DFT results

According to r2SCAN meta-GGA, CaLa₂GeN in P4/mmm, No. 123 (lattice fixed to that of CaLa₂SnN) has a lowest optical phonon at the zone centre (negative if imaginary) of 60.85 cm⁻¹.
According to GGA-PBEsol, rubidium cadmium chloride in P6₃/mmc, No. 194 (remark: doubtful: the cell is unstable against strain in DFT) has an elastic constant C11 of 28.42 GPa, an elastic constant C12 of 10.72 GPa, an elastic constant C13 of 6.93 GPa, an elastic constant C33 of 36.10 GPa and an elastic constant C44 of -5.47 GPa.
At the PET-OMAD-S (machine-learned potential) level, RbCaSbI₆ in P312, No. 149 (+1.5% (0001) biaxial strain) shows a lowest optical phonon at the zone centre (negative if imaginary) of 10.63 cm⁻¹.
At the DFT-LDA level, CrB-type ScSi in Cmcm (-3% uniaxial strain along [010], other dimensions held) (remark: without LO-TO splitting) shows a top optical phonon of 424 cm⁻¹.
At the r²SCAN+D3(BJ) level, Cs₂LiAuF₆ in I4/mmm, No. 139 (+4.5% [110]/[001] shear strain) shows a lowest optical phonon at the zone centre (negative if imaginary) of 61.63 cm⁻¹, a mean electronic relative permittivity of 2.617 and a long-wavelength refractive index (mean over directions) of 1.618.
At the BLYP level, FeIr₂Al₃ in P4/mmm, No. 123 (remark: doubtful: it includes the strain energy of another functional's geometry) shows an energy of formation of -0.77 eV per atom.
According to r²SCAN+D3(BJ), antimony telluroiodide in P3m1, No. 156 has a highest zone-centre vibration of the computed cell of 180.7 cm⁻¹.
According to GGA-PBEsol, strontium peroxide in Cmcm, No. 63 (uniaxially strained by +0.75% along [001]) has a static permittivity of 7.1.
According to GGA-PBEsol, ordered Mg₀.₇₅Zn₀.₂₅Se in Amm2, No. 38 has a mean electronic relative permittivity of 5.073 and a long-wavelength refractive index (mean over directions) of 2.252.
According to r²SCAN+rVV10, NiCu5 in C2/m has a volume of 11.1 Å³ per atom.
According to rVV10, La₂CuZn in R3m, No. 160 has an elastic Debye temperature of 191.6 K.
At the HISS level, Ag₂Sn in C2/c, No. 15 shows a density of states within about 0.2 eV of the Fermi level of 0.231 states/eV per atom.
At the OFR2 level, YPd in Cmcm, No. 63 (uniaxially strained by +2.4% along [010]) shows a volume of 21.9 Å³ per atom.
At the MACE-MPA-0 (machine-learned potential) level, Zr₂BS MAX phase shows a volume of 16.5 Å³ per atom.
At the MS0 level, AlPTe3Se in P1 shows a volume of 32.8 Å³ per atom.
At the r2SCAN meta-GGA level, Ag₂CaSnCl₆ in R3, No. 146 shows a calculated band gap of 3.50 eV.